Simulation summary

a single Rh adatom at an A step (with a square microfacet), with Ta in every second site of its edge, of Rh(111)
functional: r2SCAN+rVV10
remark: this method missed its lab check on barriers; the program warned about an electronic state; the slab's magnetism may be an artefact; the added element's arrangement is assumed
diffusion barrier for hopping along the lower step edge: 1.001 eV

a single Ru adatom at an A step (with a square microfacet), with Sn in every third site of its edge, of Ru(0001)
functional: r2SCAN+rVV10
remark: this method missed its lab check on barriers; the adatom is metastable, as it's lower once it enters or rearranges the surface; the saddle is unconfirmed; functionals disagree on its spin; the slab's magnetism may be an artefact; the added element's arrangement is assumed
diffusion barrier for hopping along the lower step edge: 1.278 eV

a single Mo adatom at a B step (with a triangular microfacet) of Ir(111)
functional: r2SCAN+rVV10
remark: this method missed its lab check on barriers; the program warned about an electronic state
diffusion barrier for hopping along the lower step edge: 0.806 eV

Mo/Al(111) (single adatom, B step, triangular microfacet)
functional: RPBE
remark: the same calculation in r2SCAN+rVV10 missed its lab check on barriers; the adatom is metastable, as it's lower once it enters or rearranges the surface; it may sink or react before it hops; functionals disagree on its spin
diffusion barrier for hopping along the lower step edge: 0.225 eV